Formula & Symmetry & System & Functional & Remark & Maximum zone-center phonon frequency (no LO-TO splitting) [cm^-1] \\
\hline
tetragonal CaMoSe4 & I41/a, tetragonal & with the lattice vectors of SrMoSe4 & PET-OMat-S (machine-learned potential) & without LO-TO splitting & 326 \\